First-principles data

crystal	space group	system	method	density of states within about 0.2 eV of the Fermi level [states/eV per atom]
MgY2Ag	P4/mmm	(110) surface, 13.0 Å film	HISS	0.818